Computed values

| compound | system | method | remark | isotropic ¹⁷O hyperfine coupling a [MHz] | axial ¹⁷O hyperfine coupling b (A∥ = a + 2b) [MHz] |
|---|---|---|---|---|---|
| α-quartz O₂Si | gold atom occupying a silicon lattice site (AuSi), charge +1, spin 1, about C1 symmetry, nucleus: O with 1 Si at 1.65 Å and 1 Au at 1.87 Å, 1.87 Å from the atom with the most spin, the lower in isotropic coupling's size of 2 such | r²SCAN on HSE06 geometries | in a test radical the isotropic part was over 25% off the all-electron value | -18.6 | -24.5 |